{"compound": "La₂Pd₆Ga intermetallic", "space_group": "C2/m", "method": "DFT (LDA)", "remark": "doubtful: it includes the strain energy of another functional's geometry", "ΔH_f [eV atom⁻¹]": -0.77}
{"compound": "wurtzite-stannite ZnAg₂SiS₄", "method": "r2SCAN+SOC", "remark": "doubtful: it includes the strain energy of another functional's geometry", "ΔH_f [eV atom⁻¹]": -0.62}
{"compound": "CaAu₃Zn₃ intermetallic", "space_group": "P6₃/m", "method": "DFT-r2SCAN", "ΔH_f [eV atom⁻¹]": -0.39}
{"compound": "ScSbSeTe2", "space_group": "C2/m", "method": "PET-OMAD-S (machine-learned potential)", "remark": "doubtful: it includes the strain energy of another functional's geometry", "ΔH_f [eV atom⁻¹]": -0.79}
{"compound": "Ca3V2O8", "space_group": "C2/m", "experiment": "Ca3V2O8 (R3c): formation enthalpy = -3782.5 kJ/mol (298 K)", "method": "DFT (LDA)", "remark": "doubtful: it includes the strain energy of another functional's geometry", "ΔH_f [eV atom⁻¹]": -3.14}
{"compound": "Pb4Cd2O4BrCl3", "space_group": "P1", "method": "rVV10", "ΔH_f [eV atom⁻¹]": -1.35}
{"compound": "CdHgZnS3", "space_group": "C2", "method": "DFT-r2SCAN", "ΔH_f [eV atom⁻¹]": -0.54}
{"compound": "Bi₅SbS₃Te₆", "space_group": "Cm", "method": "PET-OMAD-S+D3(BJ) (machine-learned potential)", "ΔH_f [eV atom⁻¹]": -0.26}
{"compound": "Zr2Sn3S7Se3", "space_group": "Cm", "method": "DFT (LDA)", "remark": "doubtful: it includes the strain energy of another functional's geometry", "ΔH_f [eV atom⁻¹]": -0.87}
{"compound": "vanadium tungsten carbide (V₃WC₄)", "space_group": "Fmm2", "method": "DFT-PBEsol", "ΔH_f [eV atom⁻¹]": -0.15}
{"compound": "AuIn2Sn2Sb", "space_group": "R-3m", "method": "PET-OMat-S (machine-learned potential)", "ΔH_f [eV atom⁻¹]": -0.04}
{"compound": "zirconium scandium silicide (Zr₆Sc₂Si)", "space_group": "Immm", "method": "DFT-PBEsol", "ΔH_f [eV atom⁻¹]": -0.17}
{"compound": "Ni₄Hf₄Si₅Ge₃", "space_group": "Cm", "method": "DFT-PBEsol", "ΔH_f [eV atom⁻¹]": -0.61}
{"compound": "rubidium copper carbide (RbCuC₂)", "space_group": "P4/mmm", "method": "DFT-HSE06", "ΔH_f [eV atom⁻¹]": 0.24}
{"compound": "Ta₂NbMo₉ intermetallic", "space_group": "Immm", "method": "DFT-r2SCAN", "ΔH_f [eV atom⁻¹]": -0.11}
{"compound": "Ti₄AuZn intermetallic", "space_group": "P4/mmm", "method": "DFT-PBEsol", "ΔH_f [eV atom⁻¹]": -0.27}